* PtTe₅ in P2/m: PBEsol volume 28 A^3/atom
* WC-type HfS in P-6m2, Br substituting for S, 1 in 18: PBEsol electronic density of states near the Fermi level (within about 0.4 eV) 0.254 states/eV per atom
* elpasolite F₆NaRb₂Ti, Cl on the F site (ClF), 1 out of 24: WC electronic density of states near the Fermi level (within about 0.4 eV) 0.369 states/eV per atom, spin polarization ratio near the Fermi energy 99.15 %, cell spin magnetic moment 4 μB, maximum local spin moment 0.910 μB
* Al₈Ti in I4/mmm: WC electronic density of states near the Fermi level (within about 0.2 eV) 0.567 states/eV per atom
* NZr₃ in P3̄1c: LDA electronic density of states near the Fermi level (within about 0.4 eV) 0.865 states/eV per atom
* CoS₄Ti₂(001) surface in C2/m, 10.2 Å thick: r2SCAN calculated bandgap 0.0 eV
* Mg₂MnS₆Sc₂, (110)-oriented film, around 10 Å in thickness, indices relative to the ordered structure's axes: HISS maximum local spin moment 4.478 μB
* Al₂B₂CoMn₂ in Cmmm, Ni on the Co site (NiCo), 1 out of 5: PBEsol a-axis length 2.847 Å, lattice constant b 16.75 Å, c 2.812 Å, average distance from the dopant site to its 8 nearest neighbors 2.447 Å, per-atom volume change ΔV/V_0 0.351 %